Relaxed structures from a DFT study of an extra S atom in amorphous Ti42Si8N50

They can include metastable forms, forms that only their symmetry keeps from distorting, and reference structures, such as a clean host or a free molecule. Many lattices were held, and may come from another functional. Learned potentials proposed many of the starting structures, and made any amorphous part.

A cell of the glass with one added S atom (60 N, 1 S, 10 Si and 50 Ti atoms), relaxed in r2SCAN:
121
Lattice="11.0318 0.0463 0.2321 0.0464 11.0283 -0.0141 0.2326 -0.0146 11.0968" pbc="T T T"
N 0.043 0.958 0.054
Ti 2.093 1.409 0.333
N 0.846 9.091 0.39
N 4.39 1.516 0.523
Ti 2.832 9.511 0.556
Ti 6.591 1.543 0.997
Ti 6.202 5.202 1.035
N 2.271 6.44 1.179
N 8.55 2.062 1.318
Si 8.723 5.958 1.279
Ti 10.589 2.611 1.471
N 9.399 7.621 1.467
N 1.545 3.018 1.568
Ti 2.808 4.401 1.558
Si 5.853 8.353 1.556
N 4.226 8.99 1.84
Ti 0.284 10.696 1.764
N 2.31 0.103 1.912
N 9.242 10.353 1.898
Ti 0.823 7.813 1.993
N 5.484 6.646 2.072
Ti 4.222 0.608 2.42
Ti 3.625 7.15 2.408
Si 8.724 8.839 2.501
N 5.951 3.965 2.653
N 6.265 0.911 2.779
N 6.98 8.789 2.838
Ti 8.743 0.954 3.028
Si 9.515 4.851 3.129
Ti 1.693 1.81 3.156
N 0.657 9.432 3.187
N 10.708 1.318 3.328
N 3.322 5.083 3.375
Ti 2.731 9.436 3.5
N 3.728 2.041 3.603
N 0.53 6.834 3.618
Ti 5.27 5.316 3.812
Ti 5.651 2.575 4.024
N 4.375 10.382 4.01
N 8.995 8.178 4.163
Si 8.126 3.435 4.257
N 3.279 7.662 4.252
Si 7.241 7.924 4.335
Ti 6.268 10.693 4.332
S 0.695 4.044 4.511
Ti 2.034 6.106 4.507
Si 9.99 6.72 4.482
Ti 0.678 10.838 4.527
N 8.18 0.179 4.679
Ti 3.079 3.406 4.94
N 6.577 6.45 4.859
N 1.693 1.534 5.289
Ti 3.53 0.571 5.362
N 5.008 4.032 5.497
N 2.075 9.812 5.536
N 5.677 1.046 5.644
N 6.84 9.056 5.584
Ti 10.593 2.224 5.742
N 8.777 3.325 5.908
Ti 8.827 9.855 5.922
Ti 7.603 1.516 6.126
N 10.397 0.103 6.161
Ti 6.915 4.694 6.192
Ti 3.036 8.199 6.179
N 2.25 6.357 6.447
Ti 6.36 7.358 6.725
Ti 1.034 4.492 6.844
Si 9.784 6.795 6.806
Ti 4.892 2.464 6.98
Ti 3.971 5.274 6.97
Ti 0.67 9.718 7.009
N 2.877 3.553 7.076
N 8.129 6.406 7.092
N 10.04 8.523 7.082
N 4.64 8.426 7.3
N 3.618 0.797 7.394
Ti 1.895 1.753 7.352
Ti 6.244 9.858 7.393
N 8.04 10.845 7.534
N 10.961 2.738 7.634
N 6.869 2.733 7.673
N 5.764 5.636 7.712
N 10.821 5.871 7.839
Ti 8.939 3.24 7.88
Ti 9.822 0.632 8.019
N 1.93 8.695 8.124
N 0.764 0.281 8.209
Ti 1.545 6.814 8.274
Ti 8.86 8.946 8.666
Ti 3.688 9.611 8.719
N 6.852 8.38 8.756
Ti 7.16 0.995 8.989
Ti 6.359 4.137 9.042
Ti 7.697 6.418 9.044
N 5.455 10.84 8.951
Ti 2.933 3.952 9.103
N 3.188 6.047 9.188
Ti 4.97 7.002 9.203
N 4.701 3.067 9.294
N 8.45 4.586 9.264
Ti 3.992 1.18 9.352
N 9.097 1.823 9.518
N 2.166 2.237 9.501
N 9.276 7.271 9.63
Ti 11.226 2.336 9.707
Ti 10.31 5.389 9.799
N 9.988 9.895 9.872
Ti 0.889 10.426 9.947
N 0.731 6.595 10.176
N 4.347 8.596 10.2
Ti 6.208 9.517 10.242
N 2.856 10.811 10.175
N 6.119 5.936 10.287
Si 2.194 5.862 10.694
Ti 8.665 3.284 10.79
N 7.25 0.083 10.906
Ti 10.473 8.107 10.863
N 6.618 3.304 11.023
N 10.611 3.781 10.956
Ti 9.27 0.379 11.119
Si 4.85 3.143 11.115

A cell of the glass after its guest was taken out (60 N, 10 Si and 50 Ti atoms), relaxed in r2SCAN:
120
Lattice="11.0318 0.0463 0.2321 0.0464 11.0283 -0.0141 0.2326 -0.0146 11.0968" pbc="T T T"
N 0.044 0.97 0.049
Ti 2.101 1.414 0.299
N 4.405 1.523 0.517
N 0.827 9.067 0.453
Ti 2.806 9.511 0.561
Ti 6.606 1.555 0.98
Ti 6.189 5.231 1.017
N 2.179 6.405 1.241
N 8.559 2.086 1.306
Si 8.721 5.952 1.331
Ti 10.605 2.64 1.494
N 9.399 7.629 1.488
N 1.578 3.016 1.575
Ti 2.838 4.393 1.568
Si 5.808 8.326 1.574
Ti 0.275 10.727 1.752
N 2.32 0.093 1.893
N 4.167 8.935 1.872
N 9.226 10.382 1.899
N 5.408 6.623 2.104
Ti 0.778 7.908 2.142
Ti 4.258 0.643 2.402
Ti 3.512 7.131 2.425
Si 8.722 8.859 2.505
N 5.919 3.973 2.631
N 6.279 0.916 2.766
N 6.973 8.772 2.835
Ti 8.739 0.986 3.019
Ti 1.743 1.753 3.075
Si 9.678 4.873 3.125
N 10.729 1.396 3.327
N 0.546 9.447 3.253
N 3.27 5.099 3.422
Ti 2.675 9.573 3.44
N 3.74 2.066 3.593
Ti 5.249 5.307 3.799
Ti 5.658 2.59 4.027
N 2.636 7.715 4.021
N 4.359 10.378 4.017
Si 8.158 3.521 4.234
N 9.023 8.182 4.158
Si 7.277 7.906 4.327
Ti 6.265 10.692 4.317
Si 10.227 6.792 4.4
Ti 0.618 10.951 4.541
Ti 1.919 5.966 4.581
N 8.173 0.197 4.661
N 6.545 6.46 4.836
Ti 2.972 3.412 4.955
N 0.909 4.245 4.968
N 1.687 1.639 5.235
Ti 3.514 0.603 5.361
N 5.001 4.021 5.481
N 2.046 9.923 5.529
N 5.684 1.056 5.638
Ti 10.88 2.701 5.578
N 6.857 9.06 5.562
N 8.834 3.351 5.869
Ti 8.823 9.862 5.9
Ti 7.633 1.559 6.063
Ti 2.942 8.239 6.145
N 10.361 0.101 6.154
Ti 6.936 4.708 6.182
N 2.28 6.36 6.462
Ti 6.333 7.378 6.686
Si 9.832 6.828 6.75
Ti 1.096 4.566 6.908
Ti 4.012 5.279 6.888
Ti 4.9 2.476 6.968
N 8.165 6.416 7.01
Ti 0.65 9.779 7.006
N 2.914 3.584 7.104
N 10.025 8.554 7.077
N 4.6 8.466 7.206
N 3.605 0.818 7.384
Ti 1.881 1.804 7.37
Ti 6.248 9.887 7.357
N 8.046 10.853 7.525
N 6.893 2.764 7.632
N 10.997 2.828 7.581
N 5.782 5.665 7.686
Ti 8.976 3.26 7.836
N 10.838 5.932 7.846
Ti 9.81 0.683 7.95
N 1.939 8.718 8.064
N 0.729 0.331 8.229
Ti 1.575 6.847 8.299
N 6.84 8.385 8.707
Ti 8.862 8.963 8.665
Ti 3.702 9.617 8.682
N 5.461 10.843 8.934
Ti 7.165 1.012 8.965
Ti 6.384 4.149 9.031
Ti 7.71 6.424 8.955
Ti 2.976 3.98 9.132
N 8.462 4.598 9.239
Ti 4.971 6.996 9.198
Ti 3.984 1.185 9.32
N 4.732 3.059 9.277
N 3.19 6.068 9.258
N 9.112 1.841 9.5
N 2.18 2.262 9.492
N 9.258 7.282 9.632
Ti 11.231 2.334 9.7
Ti 10.305 5.422 9.778
N 9.986 9.88 9.903
Ti 0.88 10.422 9.963
N 0.722 6.613 10.171
N 4.357 8.609 10.177
Ti 6.207 9.512 10.221
N 2.846 10.807 10.152
N 6.142 5.954 10.266
Si 2.155 5.863 10.733
Ti 8.681 3.31 10.772
N 7.25 0.098 10.88
N 10.613 3.799 10.941
Ti 10.459 8.102 10.892
N 6.631 3.328 11.02
Ti 9.272 0.391 11.115
Si 4.868 3.145 11.098

A cell of the glass after its guest was taken out (60 N, 10 Si and 50 Ti atoms), relaxed in r2SCAN:
120
Lattice="11.0318 0.0463 0.2321 0.0464 11.0283 -0.0141 0.2326 -0.0146 11.0968" pbc="T T T"
N 0.049 0.925 0.057
Ti 2.091 1.383 0.299
N 0.847 9.063 0.405
N 4.403 1.505 0.521
Ti 2.831 9.5 0.567
Ti 6.603 1.54 0.993
Ti 6.218 5.192 1.063
N 2.297 6.441 1.187
N 8.564 2.052 1.32
Si 8.793 5.902 1.334
Ti 10.612 2.588 1.481
N 9.441 7.588 1.516
N 1.576 2.991 1.571
Ti 2.816 4.391 1.564
Si 5.864 8.339 1.557
Ti 0.284 10.673 1.747
N 2.32 0.071 1.902
N 4.238 8.988 1.85
N 9.243 10.331 1.909
Ti 0.804 7.797 2.028
N 5.469 6.633 2.079
Ti 4.251 0.594 2.396
Ti 3.624 7.178 2.405
Si 8.739 8.812 2.524
N 5.917 3.969 2.649
N 6.279 0.902 2.777
N 6.991 8.765 2.843
Ti 8.735 0.94 3.026
Ti 1.742 1.732 3.097
Si 9.638 4.742 3.18
N 0.64 9.397 3.208
N 10.73 1.318 3.336
N 3.227 5.02 3.427
Ti 2.721 9.464 3.496
N 3.733 2.033 3.586
N 0.51 6.662 3.575
Ti 5.224 5.298 3.827
Ti 5.629 2.565 4.039
N 4.375 10.38 4.018
Si 8.106 3.436 4.246
N 8.997 8.13 4.183
N 3.223 7.666 4.264
Si 7.239 7.903 4.343
Ti 6.266 10.696 4.332
Ti 2.041 6.125 4.533
Si 9.986 6.648 4.503
Ti 0.666 10.86 4.514
N 8.174 0.17 4.679
Ti 3.055 3.429 4.934
N 6.551 6.437 4.865
N 1.651 1.698 5.197
Ti 3.521 0.599 5.332
N 4.984 4.033 5.498
N 2.073 9.879 5.544
N 5.669 1.055 5.641
Ti 10.581 2.3 5.605
N 6.843 9.051 5.582
N 8.76 3.409 5.902
Ti 8.823 9.852 5.911
N 10.381 0.166 6.128
Ti 7.612 1.562 6.079
Ti 6.909 4.701 6.185
Ti 3.013 8.248 6.2
N 2.23 6.4 6.469
Ti 6.37 7.366 6.738
Si 9.8 6.811 6.822
Ti 1.021 4.511 6.909
Ti 4.89 2.485 6.973
Ti 3.944 5.301 7.008
Ti 0.651 9.78 7.016
N 2.866 3.579 7.072
N 8.14 6.418 7.09
N 10.046 8.546 7.091
Ti 1.869 1.796 7.319
N 4.631 8.427 7.293
N 3.592 0.829 7.368
Ti 6.245 9.861 7.383
N 10.964 2.808 7.532
N 8.037 10.848 7.529
N 6.874 2.746 7.662
N 5.767 5.646 7.709
Ti 9.791 0.691 7.943
Ti 8.95 3.258 7.857
N 10.828 5.897 7.873
N 1.908 8.747 8.144
N 0.711 0.352 8.227
Ti 1.545 6.852 8.297
Ti 8.871 8.949 8.683
Ti 3.705 9.602 8.739
N 6.856 8.38 8.754
N 5.444 10.834 8.943
Ti 7.151 0.99 8.98
Ti 6.362 4.14 9.046
Ti 7.707 6.41 9.037
Ti 2.942 3.968 9.101
N 3.198 6.063 9.192
Ti 4.992 6.998 9.218
Ti 3.965 1.192 9.304
N 4.709 3.06 9.291
N 8.46 4.583 9.27
N 9.093 1.821 9.503
N 2.169 2.248 9.496
N 9.273 7.271 9.648
Ti 11.233 2.25 9.717
Ti 10.308 5.384 9.836
N 9.99 9.86 9.912
Ti 0.906 10.386 9.926
N 0.742 6.584 10.193
N 4.356 8.589 10.214
Ti 6.216 9.522 10.24
N 2.858 10.802 10.165
N 6.138 5.927 10.295
Si 2.216 5.87 10.704
Ti 8.68 3.27 10.79
N 7.254 0.084 10.895
N 10.624 3.755 10.949
Ti 10.472 8.081 10.897
N 6.628 3.299 11.023
Ti 9.286 0.363 11.116
Si 4.862 3.127 11.111

A cell of the glass with one added S atom (60 N, 1 S, 10 Si and 50 Ti atoms), relaxed in r2SCAN:
121
Lattice="10.9199 -0.0631 -0.1661 -0.0587 11.1016 -0.22 -0.1709 -0.229 10.987" pbc="T T T"
Ti 4.336 0.111 -0.017
N 7.568 5.693 -0.006
Ti 1.014 6.647 0.2
N 8.112 8.712 0.199
Ti 0.756 3.672 0.404
Ti 9.355 10.26 0.367
N 10.101 6.649 0.704
N 4.214 9.477 0.877
Ti 6.35 9.59 0.93
Ti 3.288 5.163 0.973
N 0.298 10.022 0.965
Ti 7.4 3.81 1.051
N 9.679 3.772 1.242
Ti 5.889 5.934 1.227
Ti 2.019 0.168 1.293
Ti 8.284 7.089 1.286
N 5.071 3.638 1.372
N 2.117 7.894 1.425
N 9.471 0.821 1.513
N 1.353 5.206 1.641
Ti 3.129 2.625 1.724
N 3.886 0.888 1.784
N 6.273 7.8 1.87
Ti 4.139 7.846 2.01
N 1.285 1.834 2.093
Ti 5.734 1.592 2.169
Si 9.364 2.382 2.178
Si 0.997 8.919 2.182
Ti 10.441 5.331 2.257
N 7.674 2.299 2.571
N 6.998 5.006 2.613
N 4.106 5.919 2.686
Ti 8.063 0.15 2.846
Ti 4.121 10.441 2.789
N 6.115 10.716 2.772
Ti 0.067 0.389 3.003
N 1.874 10.244 2.967
Ti 5.123 4.213 3.332
N 9.357 6.854 3.321
N 9.267 9.962 3.298
Ti 2.21 5.239 3.442
N 3.124 3.482 3.507
Si 10.141 8.456 3.544
N 10.1 2.091 3.733
Ti 6.304 8.823 3.688
N 4.293 8.609 3.793
Ti 1.238 2.751 3.987
N 5.606 2.352 4.073
Ti 7.807 5.747 4.154
N 0.408 4.58 4.344
Si 7.404 2.626 4.359
Ti 4.366 6.719 4.58
N 6.429 7.02 4.592
Si 2.093 10.641 4.663
N 3.771 0.179 4.879
Ti 5.816 0.517 4.945
N 2.21 6.395 4.949
Ti 10.668 6.335 5.076
N 0.616 0.278 5.193
Ti 9.47 0.641 5.227
Ti 9.828 3.505 5.237
Ti 4.063 2.659 5.434
N 4.743 4.603 5.64
N 6.342 9.749 5.592
N 2.139 2.636 5.68
Ti 4.266 9.369 5.707
N 2.173 9.419 5.919
Si 6.55 4.41 6.042
Ti 0.008 9.464 6.243
N 9.046 10.152 6.34
Ti 1.491 4.47 6.361
Ti 6.368 7.55 6.443
Ti 2.301 7.412 6.463
N 4.385 7.503 6.503
N 5.345 1.705 6.687
N 10.505 4.924 6.738
N 9.797 1.956 6.778
N 0.256 7.663 6.753
Ti 0.989 1.529 6.896
Si 7.408 10.157 6.901
Ti 7.713 2.371 7.132
Ti 8.588 5.432 7.244
Ti 4.44 5.668 7.295
N 6.514 5.778 7.422
N 2.748 0.888 7.639
N 2.268 5.833 7.665
N 4.477 10.159 7.699
Si 4.458 0.807 7.819
Ti 2.348 10.194 7.886
N 0.439 10.579 7.85
N 6.927 8.807 8
N 7.494 0.515 8.122
N 1.515 3.122 8.101
Ti 9.621 0.243 8.153
Ti 10.398 3.392 8.204
Ti 0.257 6.465 8.334
N 8.478 3.936 8.568
N 9.215 6.656 8.706
Si 5.39 9.165 8.797
N 4.512 4.681 9.046
Ti 2.3 4.538 9.207
Ti 6.663 4.635 9.256
N 4.446 7.816 9.325
Ti 8.33 8.269 9.309
N 9.323 9.888 9.423
N 4.549 1.335 9.484
Ti 2.257 1.698 9.5
N 0.917 7.915 9.676
Ti 6.531 0.97 9.815
Ti 0.424 9.739 9.77
S 10.727 1.537 9.95
N 0.281 4.852 9.869
N 2.289 10.52 10.029
Si 4.453 6.237 10.068
N 5.876 10.191 10.101
N 6.682 2.855 10.232
Ti 9.226 5.262 10.161
Ti 4.666 3.114 10.394
N 2.754 6.154 10.443
Ti 2.763 8.32 10.531
N 2.592 3.255 10.846

A cell of the glass with one added S atom (60 N, 1 S, 10 Si and 50 Ti atoms), relaxed in r2SCAN:
121
Lattice="10.9199 -0.0631 -0.1661 -0.0587 11.1016 -0.22 -0.1709 -0.229 10.987" pbc="T T T"
N 7.579 5.716 -0.005
N 8.062 8.741 0.133
Ti 1.016 6.649 0.195
Ti 9.326 10.303 0.309
Ti 0.75 3.668 0.413
N 6.565 0.432 0.524
N 10.102 6.666 0.701
N 4.31 9.401 0.809
Ti 6.352 9.553 0.916
N 0.265 10.015 0.937
Ti 3.274 5.129 0.974
Ti 7.419 3.843 1.071
Ti 2.034 0.142 1.238
Ti 5.887 5.911 1.202
N 9.673 3.766 1.252
Ti 8.278 7.124 1.252
N 5.077 3.581 1.363
N 2.126 7.91 1.397
N 9.458 0.814 1.528
N 1.344 5.21 1.642
N 3.905 0.829 1.71
Ti 3.138 2.58 1.715
N 6.323 7.764 1.928
Ti 4.161 7.812 1.976
Ti 5.754 1.509 2.056
N 1.302 1.795 2.094
Si 9.349 2.375 2.191
Si 0.985 8.916 2.152
Ti 10.438 5.334 2.256
N 7.67 2.301 2.59
N 6.978 4.981 2.624
N 4.11 5.887 2.681
Ti 8.051 0.114 2.846
Ti 4.112 10.4 2.768
N 6.109 10.67 2.833
N 1.867 10.232 2.939
Ti 0.067 0.385 2.984
Ti 5.132 4.183 3.304
N 9.361 6.86 3.324
N 9.258 9.965 3.336
Ti 2.209 5.207 3.446
N 3.131 3.444 3.498
Si 10.146 8.457 3.543
N 10.107 2.082 3.732
Ti 6.315 8.778 3.704
N 4.292 8.581 3.767
N 5.599 2.305 4.042
Ti 1.243 2.72 3.993
Ti 7.805 5.758 4.143
N 0.408 4.564 4.335
Si 7.374 2.618 4.353
Ti 4.37 6.71 4.571
N 6.433 7.013 4.634
Si 2.08 10.624 4.64
N 3.763 0.144 4.851
N 2.213 6.372 4.943
Ti 5.791 0.507 4.975
Ti 10.662 6.322 5.069
N 0.619 0.285 5.173
Ti 9.47 0.625 5.213
Ti 9.828 3.496 5.228
Ti 4.064 2.686 5.407
N 4.758 4.604 5.628
N 6.332 9.744 5.607
N 2.153 2.638 5.686
Ti 4.248 9.359 5.685
N 2.155 9.41 5.906
Si 6.561 4.416 6.02
Ti -0.009 9.449 6.24
Ti 1.485 4.47 6.342
N 9.026 10.142 6.35
Ti 2.29 7.4 6.455
N 4.36 7.502 6.48
Ti 6.335 7.591 6.479
N 5.342 1.691 6.663
N 10.494 4.911 6.73
N 0.241 7.651 6.741
N 9.793 1.951 6.769
Ti 0.99 1.526 6.89
Si 7.383 10.17 6.931
Ti 7.716 2.372 7.112
Ti 8.573 5.421 7.234
Ti 4.436 5.689 7.301
N 6.506 5.8 7.42
N 2.753 0.892 7.64
N 2.253 5.82 7.656
N 4.46 10.151 7.658
Si 4.462 0.798 7.808
N 0.442 10.596 7.828
Ti 2.351 10.194 7.871
Ti 9.614 0.251 8.133
N 7.492 0.536 8.124
N 1.493 3.098 8.104
N 6.865 8.864 8.066
Ti 10.388 3.385 8.193
Ti 0.25 6.449 8.33
N 8.463 3.946 8.559
N 9.208 6.649 8.693
Si 5.278 9.171 8.882
N 4.495 4.645 9.015
Ti 2.277 4.518 9.201
N 4.379 7.718 9.22
Ti 6.642 4.695 9.258
Ti 8.324 8.275 9.263
N 9.332 9.875 9.374
N 4.59 1.305 9.477
Ti 2.265 1.668 9.51
N 0.92 7.905 9.649
Ti 6.569 1.085 9.847
Ti 0.423 9.727 9.753
N 0.27 4.841 9.867
S 10.717 1.522 9.962
N 2.299 10.484 10.003
Si 4.432 6.194 10.059
N 6.666 2.929 10.22
Ti 9.229 5.272 10.15
Ti 4.628 3.143 10.353
N 2.739 6.119 10.446
Ti 2.776 8.313 10.485
N 2.58 3.223 10.85
Ti 4.28 -0.21 10.911
